{"formula": "cubic PaRu3B(211) surface", "sg": "#221", "xc": "r2SCAN", "surface formation energy [J/m^2]": 2.72}
{"formula": "trigonal CoGaTaS5", "sg": "#156", "xc": "r²SCAN+rVV10", "mass density [g/cc]": 5.51, "signed distance to the hull of all other phases (positive above) [meV atom⁻¹]": 149, "cohesive energy [eV per atom]": 4.70, "electronic DOS g(EF) [per eV per atom]": 0.38}